DFT results

compound  symmetry  system  theory  remark  result
YVB2O6  R-3  temperature: 300, grain: 50  Boltzmann equation in PET-OMat, on a structure that the potential relaxed and DFT didn't  -  mean phonon thermal conductivity κph at 300 K and 50 nm grain size from the Boltzmann transport equation with a machine-learned interatomic potential 4.94 W m-1 K-1
AgCuVO4  Pnma  -  r²SCAN+U  -  calculated band-gap energy 1.36 eV
titanium(III) oxide  Pbca  -  r²SCAN+U  -  calculated Kane energy EP of the lowest direct interband transition 0.08 eV; calculated absorption onset offset E_onset − Eg 0.02 eV; Δn(589 nm) 0.337; refractive index at 589 nm 2.56
K2HfTe2Br  P-3m1  -  r²SCAN+rVV10  -  ρ 5.22 g/cc; decomposition energy ΔEd (compound minus competing phases) 46 meV atom⁻¹; energy of cohesion 3.84 eV atom⁻¹; DOS at the Fermi level 0.37 per eV per atom
BiCuSe2  Pnma  -  HSE06+D3  -  net spin moment 0.00 Bohr magnetons per atom
HfSi2O3N2  Cm  -  r2SCAN  -  shear modulus G 65 GPa; Young modulus 167 GPa
RaHfO3  Pm-3m  -  r2SCAN  without LO-TO splitting  ω_max(Γ) 475 1/cm
Ag2PdPtS4  Pbam  -  r2SCAN  -  ρ 6.93 g/cc; decomposition energy ΔEd (compound minus competing phases) 22 meV atom⁻¹; energy of cohesion 3.73 eV atom⁻¹
NiMn2Se4  Fd-3m  -  r2SCAN  -  net spin moment 0.86 Bohr magnetons per atom
Mg2IrTcO6  R3  -  r2SCAN  -  volume 10.5 Å³/atom
LiTiPtTl  F-43m  -  HSE06  -  calculated lowest direct bandgap 1.87 eV; calculated band gap including spin-orbit coupling 1.25 eV
Sc2Be3Zn  P6_3/mmc  -  r2SCAN  -  shear modulus G 73 GPa; Young modulus 173 GPa
Na3MgAs  P4/nmm  spin-orbit: if heavy  r2SCAN  -  electrical resistivity of a square nanowire 8 nm wide at 300 K (r2SCAN, with any SOC correction) 31.7 micro-ohm cm
CaAg7Al5  Imm2  -  r²SCAN+rVV10  -  net spin moment 0.00 Bohr magnetons per atom
ScAl2MoO6  P-3m1  -  r²SCAN+U  -  shear modulus G 101 GPa; Young modulus 261 GPa
Pt3Pb2Sb  Cmcm  -  r²SCAN, intrinsic part, bands filled at 300 K  -  spin-Hall conductivity (SHC) at the r²SCAN level 604 ħ/e S/cm; r²SCAN intrinsic SHC for a spin current polarized along its flow direction 316 ħ/e S/cm
Y2GaAl5  Amm2  spin-orbit: if heavy  r2SCAN  -  minimum over directions of the phonon-limited resistivity ρ at 300 K (r2SCAN, with SOC correction if any) 10.16 micro-ohm cm; resistivity anisotropy ρ_max/ρ_min (r2SCAN, with any spin-orbit correction) 2.81; resistivity due to phonon scattering at 77 K, calculated with Ziman's formula 2.11 micro-ohm cm; temperature coefficient of the phonon-limited resistivity at 300 K (r2SCAN, with any spin-orbit correction) 0.384 % per K; Drude relaxation time at 300 K (r2SCAN, with any spin-orbit correction) 15.0 fs; plasma frequency (r2SCAN, with any SOC correction) 4.35 eV
Bi2Sn3Te6  C2/m  -  r²SCAN+rVV10  -  net spin moment 0.00 Bohr magnetons per atom
Ca2YN2  R-3m  -  r²SCAN+rVV10  -  transparency bandwidth above the lowest plasmon energy 0.71 eV; width of the energy window where the principal components of Re ε differ in sign 0.82 eV; C* value in CIELAB colour space 6; color coordinate L* 56; a* -5; b* color value (+ yellow, − blue) -3
Li2VHO2  P-3m1  -  r2SCAN  -  net spin moment 0.00 Bohr magnetons per atom
Mn2NiBe  P4/nmm  -  r2SCAN  -  αV/3 at 300 K (r2SCAN, full QHA) 12.6 ppm/K; degree of cancellation of the positive thermal expansivity contribution by negative-γ phonon modes at T = 300 K (r2SCAN meta-GGA) 0.00 %; mean linear CTE mismatch with 21 × 10⁻⁶/K at 300 K (r2SCAN) 8.6 ppm/K
RbBi(CO3)2  P2_1  -  HSE06 with spin-orbit coupling  -  HSE06+SOC band gap 4.49 eV; HSE06 spin splitting at the valence band maximum 0.000 meV; HSE06 k-linear spin-splitting coefficient at the VBM 0.02 eV Å; HSE06 Rashba fraction of the VBM spin texture 0.00 %; spin splitting at the bottom of the conduction band with the HSE06 hybrid functional 455 meV; valley splitting at the valence band maximum (HSE06) 0.000 meV
Ba2GeP4  I-42d  temperature: 600, bands: hse06, carriers: electrons, doping: 19  AMSET without the carriers' screening of phonons (r²SCAN's bands fitted to HSE06's, with spin-orbit coupling)  -  μe (AMSET, 600 K) 8 cm² V⁻¹ s⁻¹; electron mobility μe at 600 K along the second-highest-mobility axis (AMSET) 5 cm² V⁻¹ s⁻¹; polar optical phonon (POP) fraction of intrinsic electron scattering at 600 K 96 %; polar optical phonon scattering rate of electrons in the pure crystal at 600 K 241.7 per ps; AMSET-calculated mobility at 600 K for an electron concentration of 10¹⁹ cm⁻³ 7 cm² V⁻¹ s⁻¹; σ (AMSET, ne = 10¹⁹ cm⁻³, T = 600 K) 12 S/cm
BaSr4Ti8Sn3O24  Pmmm  -  r2SCAN  -  volume 12.1 Å³/atom
In2TaW3O12  Pn-3m  -  r²SCAN+rVV10, from the optical spectrum  -  Drude plasma frequency 3.59 eV
Mg2GaSbN4  Pmn2_1  -  r2SCAN  -  net spin moment 0.00 Bohr magnetons per atom
CaMnSiS4  C2/c  -  r2SCAN  -  volume 22.5 Å³/atom
Ti2NS2  P-3m1  -  vdW-DF-cx  -  volume 14.4 Å³/atom
Sr2HfNbO6  C2/m  -  r2SCAN  the magnetic order is undecided  largest local moment 0.26 μ_B; μ0M 0.00 T; magnitude of the spin polarisation of the Fermi-level density of states 0.00 %; energy by which FM order is favored over the best competing order -11.5 meV per magnetic atom
molybdenum trioxide  P2_1  temperature: 300  r²SCAN+U  -  c-axis lattice thermal conductivity at 300 K from the Boltzmann transport equation with r2SCAN+U 3.20 W m-1 K-1
YScTe2Se2  P-1  -  r2SCAN  -  ρ 5.42 g/cc; decomposition energy ΔEd (compound minus competing phases) 78 meV atom⁻¹; energy of cohesion 4.48 eV atom⁻¹
α-germanium telluride  -  temperature: 900, bands: hse06, carriers: electrons, doping: 19  phonons at Γ and the response to a field (r²SCAN)  -  AMSET input static dielectric constant ε0 59.1; polar phonon effective energy ħω_eff 20 meV